Within r²SCAN+rVV10, triclinic C₉H₁₁N₃S₂ (space group P1̄, triclinic) is found to have an electron density-of-states effective mass of 1.8 m_0, a NC (300 K) of 6.1e+19 cm⁻³, a CB1–CB2 separation of 0.30 eV, a hole effective mass mh* of 9.2 m_0, a mh* (DOS) of 8.6 m_0 and a Nv at 300 K of 6.3e+20 cm⁻³. orthorhombic Al1 Ba2 Sc1 Te5 (space group Cmc2₁, orthorhombic) was studied in r²SCAN+rVV10, where its electron density-of-states effective mass equals 0.68 m_0, its NC (300 K) equals 1.4e+19 cm⁻³, its CB1–CB2 separation equals 0.17 eV, its hole effective mass mh* equals 0.88 m_0, its mh* (DOS) equals 1.1 m_0 and its Nv at 300 K equals 2.9e+19 cm⁻³. Within r²SCAN+rVV10, triclinic C₁₆H₂₀NiO₁₀ (space group P1̄, triclinic) is found to have an electron density-of-states effective mass of 2.1 m_0, a NC (300 K) of 7.7e+19 cm⁻³, a spacing of the two lowest conduction bands in the spin channel of the CBM of 0.14 eV, a spin splitting between the conduction band edges of 0.00 eV, a hole effective mass mh* of 5.5 m_0 and a mh* (DOS) of 5.1 m_0. Within DFT-r2SCAN, tetragonal Ge1 O5 Sr3 (space group P4/ncc, tetragonal) is found to have an electron density-of-states effective mass of 0.41 m_0, a NC (300 K) of 6.6e+18 cm⁻³, a CB1–CB2 separation of 1.20 eV, a hole effective mass mh* of 2.6 m_0, a mh* (DOS) of 14 m_0 and a Nv at 300 K of 1.3e+21 cm⁻³.